Computed values

1. SnGe2Se6 (No. 15): PBEsol bulk modulus 19 GPa
2. MgZnSe2 (No. 160), at 3 GPa: PBEsol volume 23 Å³ per atom
3. Hf2ZnN (No. 194): SG4 density of states within about 0.2 eV of the Fermi level 0.383 states/eV per atom
4. Ti4InO2S (No. 187): PBEsol (remark: doubtful: the average over energy may be far from the value at the Fermi level itself, and can even change the other way) density of states within about 0.2 eV of the Fermi level 0.637 states/eV per atom